{"formula": "hexagonal cesium orthoborate", "sg": "P63/m, hexagonal", "xc": "PBEsol", "remark": "without LO-TO splitting", "maximum zone-center phonon frequency (no LO-TO splitting) [cm^-1]": 1191}
{"formula": "atokite (SnPd3)", "case": "(001) biaxial strain, ε = +3.6%", "xc": "AM05", "remark": "without LO-TO splitting", "maximum zone-center phonon frequency (no LO-TO splitting) [cm^-1]": 203}
{"formula": "Cs2LiCdF6", "sg": "I4/mmm", "xc": "PBEsol", "remark": "without LO-TO splitting", "maximum zone-center phonon frequency (no LO-TO splitting) [cm^-1]": 338}
{"formula": "tetragonal GaAu2LuS4", "sg": "I-4, tetragonal", "xc": "r2SCAN", "remark": "without LO-TO splitting", "maximum zone-center phonon frequency (no LO-TO splitting) [cm^-1]": 345}
{"formula": "orthorhombic In3Zr5", "sg": "Cmmm, orthorhombic", "case": "fixed Ti5In3 cell", "xc": "PET-OMat-S (machine-learned potential)", "remark": "without LO-TO splitting", "maximum zone-center phonon frequency (no LO-TO splitting) [cm^-1]": 254}
{"formula": "hexagonal Mn3Ge", "sg": "P63/mmc", "case": "-1.2% biaxial strain in the (11-20) plane", "xc": "r2SCAN", "remark": "without LO-TO splitting", "maximum zone-center phonon frequency (no LO-TO splitting) [cm^-1]": 282}
{"formula": "In5N2PAs2", "sg": "R3m", "xc": "PBEsol", "remark": "without LO-TO splitting", "maximum zone-center phonon frequency (no LO-TO splitting) [cm^-1]": 506}
{"formula": "B3GaP4", "sg": "P3m1", "xc": "PBEsol", "remark": "without LO-TO splitting", "maximum zone-center phonon frequency (no LO-TO splitting) [cm^-1]": 750}